Calculated properties

ordered Hf0.5Zr0.5TiPd in P4mm, No. 99 by BEEF-vdW (remark: doubtful: it includes the strain energy of another functional's geometry) => energy relative to the I4/mmm order with 100% unlike pairs -3.063 meV/atom
Sc3IrRhPb in I4/mmm, No. 139, ordered I4/mmm structure with 80% unlike-atom pairs by BEEF-vdW (remark: doubtful: it includes the strain energy of another functional's geometry) => energy relative to the I4/mmm order with 100% unlike pairs 2.036 meV/atom
CoNiAgAl3 in P4mm, No. 99 by SCAN (remark: doubtful: it includes the strain energy of another functional's geometry) => energy relative to the I4/mmm order with 100% unlike pairs -34.78 meV/atom